## YAg6In6 (Immm)
r2SCAN meta-GGA results
In 5p orbital occupancy per atom: 2.3
In 5p-band center vs. EF (occupied states): -3.20 eV

## CaScMg (P4/nmm)
r2SCAN meta-GGA results
theoretical band gap Eg: 0.00 eV

## LaCrO3 (Pm-3m)
r2SCAN with spin–orbit coupling results
orbital moment of Cr for a-axis magnetisation: -0.021 μ_B

## CuCrZrS4 (Cm)
r2SCAN meta-GGA results
second-order elastic constant C11: 109 GPa
second-order elastic constant C12: 34.3 GPa
second-order elastic constant C13: 35.3 GPa
second-order elastic constant C22: 145 GPa
second-order elastic constant C23: 35.1 GPa
second-order elastic constant C33: 119 GPa

## MoNi12Zn3 (P4/mmm)
r2SCAN meta-GGA results
net spin moment: 0.00 Bohr magnetons per atom

## CeRh2O5 (Pnma)
r2SCAN meta-GGA results
second-order elastic constant C11: 365 GPa
second-order elastic constant C12: 132 GPa
second-order elastic constant C13: 165 GPa
second-order elastic constant C22: 338 GPa
second-order elastic constant C23: 171 GPa
second-order elastic constant C33: 316 GPa

## Rh6In2C (P4/mmm)
r2SCAN meta-GGA results
width of the hyperbolic frequency range: 0.00 eV
mean ε2 over 800–2500 nm (interband only, no Drude term): 42

## CH2ClF (P2_1)
r2SCAN+rVV10 results
F 2p orbital occupancy per atom: 5.4
centre of gravity of the occupied F 2p states with respect to the top of the valence band: -4.15 eV

## BaSr2(PO4)2 (R-3m)
r2SCAN meta-GGA results
formation energy from the elements: -3.15 eV/atom

## SrAu (P21/m)
r2SCAN meta-GGA results
mean Bader atomic volume of strontium: 21.1 Å3
mean Bader atomic volume of gold: 37.7 Å3

## YSnBr5 (P2_1/m)
r2SCAN+rVV10 results
first-neighbor distance r(Y–Br): 2.76 angstrom
first-neighbor distance r(Sn–Br): 2.86 angstrom

## Mg5SeS4 (I4/mmm)
r2SCAN meta-GGA results
mh* (ab plane): 0.96 m₀
mh* (∥ c): 1.3 m₀